Calculated properties

Ru2ZnSi (P4/mmm)
functional: PBE
DOS near E<sub>F</sub> (about ±0.4 eV): 0.756 states/eV per atom

LaPd2Sb2 (P4/nmm), Pb substituting for Sb (4-fold site), 12.5% Pb
functional: r²SCAN
DOS near E<sub>F</sub> (about ±0.4 eV): 0.432 states/eV per atom

Ti2CN (R-3m), neutral H interstitial, 28-atom cell
functional: PBEsol
DOS near E<sub>F</sub> (about ±0.4 eV): 0.318 states/eV per atom

Ta<sub>2</sub>ZrC<sub>3</sub> (P-3m1)
functional: WC
DOS near E<sub>F</sub> (about ±0.4 eV): 0.292 states/eV per atom

TiSSe (P3m1)
functional: r²SCAN
DOS near E<sub>F</sub> (about ±0.4 eV): 0.218 states/eV per atom

NbTaC (P3m1), substitutional hafnium impurity at the niobium site (Hf<sub>Nb</sub>), Hf doping level: 25%
functional: AM05
DOS near E<sub>F</sub> (about ±0.4 eV): 0.432 states/eV per atom

GaIn<sub>2</sub>Sb<sub>3</sub> (P3m1), neutral gallium vacancy defect (Vac<sub>Ga</sub>), 24-atom supercell
functional: PBE
remark: doubtful
DOS near E<sub>F</sub> (about ±0.4 eV): 0.336 states/eV per atom

bct In, substitutional cadmium (Cd<sub>In</sub>), substituted fraction x = 1/27
functional: r²SCAN
DOS near E<sub>F</sub> (about ±0.4 eV): 0.417 states/eV per atom

lacunar spinel Nb<sub>4</sub>GaSe<sub>8</sub>, neutral niobium vacancy defect (Vac<sub>Nb</sub>), 26-atom supercell
functional: GFN1-xTB (tight binding)
DOS near E<sub>F</sub> (about ±0.4 eV): 0.958 states/eV per atom

Al<sub>2</sub>TaTi (Pmmm), neutral aluminum-on-tantalum antisite (Al<sub>Ta</sub>), 32-atom supercell
functional: PBEsol
DOS near E<sub>F</sub> (about ±0.4 eV): 0.609 states/eV per atom

ordered PtNiGe<sub>0.5</sub>Si<sub>1.5</sub> (Pm)
functional: PBE
DOS near E<sub>F</sub> (about ±0.4 eV): 0.261 states/eV per atom

(11-20) NiAs-type BiNi surface (P6<sub>3</sub>/mmc), d<sub>slab</sub> = 6.2 Å
functional: PBEsol
DOS near E<sub>F</sub> (about ±0.4 eV): 0.784 states/eV per atom

orthorhombic ScTaRu2Si2 (Pmn21)
functional: RPBE
DOS near E<sub>F</sub> (about ±0.4 eV): 0.515 states/eV per atom

TiHf<sub>5</sub>N<sub>6</sub> (P-3m1), substitutional carbon impurity at the nitrogen site (C<sub>N</sub>) (site 2 of 3), C doping level: 4.17%
functional: PBE
DOS near E<sub>F</sub> (about ±0.4 eV): 0.317 states/eV per atom

Nb<sub>2</sub>CP MAX phase, substitutional molybdenum impurity at the niobium site (Mo<sub>Nb</sub>), substituted fraction x = 1/16
functional: r²SCAN
DOS near E<sub>F</sub> (about ±0.4 eV): 0.349 states/eV per atom

NiCo<sub>2</sub>Rh<sub>3</sub> (R32)
functional: LDA (VWN)
DOS near E<sub>F</sub> (about ±0.4 eV): 1.392 states/eV per atom
electron spin polarization in an energy window around E<sub>F</sub>: -8.49 %
highest spin moment of any atom: 1.786 Bohr magnetons